Within r2SCAN+rVV10, 3C-SiC (remark: doubtful: it includes the strain energy of another functional's geometry) is found to have a ΔE (vs. R3m phase) of -0.62 meV atom⁻¹.